* Ti6C5O (space group C2/m, no. 12): GGA-PBEsol lowest optical phonon at the zone centre (negative if imaginary) 245.7 cm⁻¹
* Mg2YGa4 (space group C2/c, no. 15): GGA-PBEsol lowest optical phonon at the zone centre (negative if imaginary) 41.70 cm⁻¹